Computed values

the gas-phase ion-pair formation e⁻ + SnS → Sn⁺ + S⁻ + e⁻ was studied in B2GP-PLYP-D3(BJ)//ωB97X-D3(BJ) (remark: not checked against measurements), where its minimum energy thermochemically required for the reaction at 0 K equals 9.93 eV.

Within r2SCAN+rVV10//rev-vdW-DF2, Mo(110) with adsorbed CH3NC (remark: the same calculation in rev-vdW-DF2 missed its lab check) is found to have a formation energy relative to CH4(g), NH3(g) and H2(g) of 1.33 eV.

Within r2SCAN on r2SCAN+rVV10 geometries, a surface N atom (bonded to H and Si, and to Si of the adsorbate; donating an H bond to N; level with the adsorbate-free surface's top heavy atom) beside the adsorbed product of the step N-SiH2I* + NH3 → N-SiH2(NH2)* + HI (earlier: SiH2I2 binds at N-H and loses I as HI) on β-Si3N4(0001) slab terminated by 6.0 NH2 and 6.0 NH per square nanometer of surface (at a coverage of 0.67/nm²) (remark: the product may have lower forms) is found to have a Q_Bader of N (ground state) of -2.03 e and a Bader charge on core-ionised N, counting the hole's positive charge of -1.60 e.

oxygen vacancy (V_O) in amorphous gallium zinc oxide with Ga:Zn = 1:2 (EF at CBM, ½O2 as reference state, 156-atom structure no. 7) was studied in HSE06 (relaxed in HSE06) (remark: a learned potential made the glass; not checked against measurements), where its minimum formation energy among the sites for charge +2 equals 2.98 eV and its minimum formation energy among the sites for charge 0 equals 2.82 eV.